Computed values

a-InGaZnO4 (low density, 5.53 g/cc), Zn atom (bonded to 4 O; 2.59 Å from the defect) at interstitial H (charge +1; as a hydroxyl; nearest metals In at 2.5 Å, Zn at 2.6 Å, Zn at 2.8 Å, Ga at 2.9 Å and Zn at 3.2 Å) by HSE06 on r2SCAN geometries (remark: such values missed their lab check; a learned potential made the glass) => zinc-67 quadrupolar coupling C_Q 26.1 MHz